Simulation summary

crystal & space group & functional & result \\
\hline
Ba2Cu2HfS5 & C2/m & DFT-r2SCAN & average phonon frequency of the Ba atoms 86 1/cm; average phonon frequency of the Cu atoms 120 1/cm; average phonon frequency of the Hf atoms 97 1/cm; average phonon frequency of the S atoms 238 1/cm \\
RbSmSe2 & R-3m & r2SCAN+rVV10 & average phonon frequency of the Rb atoms 82 1/cm; average phonon frequency of the Sm atoms 105 1/cm; average phonon frequency of the Se atoms 129 1/cm \\
zinc diarsenide & P21/c & DFT-r2SCAN & average phonon frequency of the Zn atoms 151 1/cm; average phonon frequency of the As atoms 181 1/cm \\
Sr2Ni(SeO3)2Cl2 & P21/c & r2SCAN+U & average phonon frequency of the Sr atoms 115 1/cm; average phonon frequency of the Ni atoms 198 1/cm; average phonon frequency of the Se atoms 259 1/cm; average phonon frequency of the Cl atoms 158 1/cm; average phonon frequency of the O atoms 427 1/cm \\
Aurivillius-phase lead bismuth niobate & Cmc21 & DFT-r2SCAN & average phonon frequency of the Pb atoms 76 1/cm; average phonon frequency of the Bi atoms 97 1/cm; average phonon frequency of the Nb atoms 250 1/cm; average phonon frequency of the O atoms 386 1/cm \\
potassium pyrosulfate & C2/c & DFT-r2SCAN & average phonon frequency of the K atoms 122 1/cm; average phonon frequency of the S atoms 665 1/cm; average phonon frequency of the O atoms 502 1/cm \\
HfSiS & P4/nmm & DFT-r2SCAN & average phonon frequency of the Hf atoms 134 1/cm; average phonon frequency of the Si atoms 320 1/cm; average phonon frequency of the S atoms 284 1/cm \\
Mg2ZnSeS2 & Cmc21 & DFT-r2SCAN & average phonon frequency of the Mg atoms 256 1/cm; average phonon frequency of the Zn atoms 144 1/cm; average phonon frequency of the Se atoms 149 1/cm; average phonon frequency of the S atoms 244 1/cm \\
YAsS & Pnma & DFT-r2SCAN & average phonon frequency of the Y atoms 147 1/cm; average phonon frequency of the As atoms 150 1/cm; average phonon frequency of the S atoms 246 1/cm \\
Zn2SnSiN4 & I-4 & DFT-r2SCAN & average phonon frequency of the Zn atoms 183 1/cm; average phonon frequency of the Sn atoms 195 1/cm; average phonon frequency of the Si atoms 510 1/cm; average phonon frequency of the N atoms 587 1/cm \\
Ba2LaRuO6 & C2/m & DFT-r2SCAN & average phonon frequency of the Ba atoms 88 1/cm; average phonon frequency of the La atoms 151 1/cm; average phonon frequency of the Ru atoms 263 1/cm; average phonon frequency of the O atoms 352 1/cm \\
indium niobate & Pnc2 & DFT-r2SCAN & average phonon frequency of the In atoms 171 1/cm; average phonon frequency of the Nb atoms 256 1/cm; average phonon frequency of the O atoms 440 1/cm \\
Nb4AlC3 MAX phase & - & DFT-r2SCAN & average phonon frequency of the Nb atoms 215 1/cm; average phonon frequency of the Al atoms 230 1/cm; average phonon frequency of the C atoms 592 1/cm \\
Ti2AlC & R-3m & DFT-r2SCAN & average phonon frequency of the Ti atoms 281 1/cm; average phonon frequency of the Al atoms 215 1/cm; average phonon frequency of the C atoms 607 1/cm \\
AgTaO2F2 & P21/m & DFT-r2SCAN & average phonon frequency of the Ag atoms 83 1/cm; average phonon frequency of the Ta atoms 183 1/cm; average phonon frequency of the O atoms 441 1/cm; average phonon frequency of the F atoms 296 1/cm \\
Sr2BiFeO6 & P21/c & r2SCAN+U & average phonon frequency of the Sr atoms 131 1/cm; average phonon frequency of the Bi atoms 165 1/cm; average phonon frequency of the Fe atoms 239 1/cm; average phonon frequency of the O atoms 362 1/cm \\
T′-Nd2CuO4 & I4/mmm & DFT-r2SCAN & average phonon frequency of the Nd atoms 146 1/cm; average phonon frequency of the Cu atoms 205 1/cm; average phonon frequency of the O atoms 381 1/cm \\
Ti2Ni2GeSb & I-42d & DFT-r2SCAN & average phonon frequency of the Ti atoms 221 1/cm; average phonon frequency of the Ni atoms 197 1/cm; average phonon frequency of the Ge atoms 178 1/cm; average phonon frequency of the Sb atoms 157 1/cm \\
C36 HfZn2 & - & DFT-r2SCAN & average phonon frequency of the Hf atoms 107 1/cm; average phonon frequency of the Zn atoms 157 1/cm \\
Zn2Fe(PO4)2 & P-1 & r2SCAN+U & average phonon frequency of the Zn atoms 189 1/cm; average phonon frequency of the Fe atoms 189 1/cm; average phonon frequency of the P atoms 646 1/cm; average phonon frequency of the O atoms 511 1/cm \\
NaLaCoWO6 & P21 & r2SCAN+U & average phonon frequency of the Na atoms 156 1/cm; average phonon frequency of the La atoms 134 1/cm; average phonon frequency of the Co atoms 209 1/cm; average phonon frequency of the W atoms 195 1/cm; average phonon frequency of the O atoms 421 1/cm \\
NaTiVS4 & Cm & DFT-r2SCAN & average phonon frequency ⟨ω⟩ 216 1/cm; first-moment Debye temperature 414 K; widest gap in the phonon density of states 0 1/cm; zero-point energy (ZPE) 40.1 meV/atom; c_V(298 K) 0.631 J/g·K \\
stannite Cu2CdSnS4 & I-42m & DFT-r2SCAN & average phonon frequency ⟨ω⟩ 186 1/cm; first-moment Debye temperature 356 K; widest gap in the phonon density of states 78 1/cm; zero-point energy (ZPE) 34.5 meV/atom; c_V(298 K) 0.377 J/g·K \\
SrMgO2 & Pnma & DFT-r2SCAN & average phonon frequency of the Sr atoms 148 1/cm; average phonon frequency of the Mg atoms 362 1/cm; average phonon frequency of the O atoms 375 1/cm \\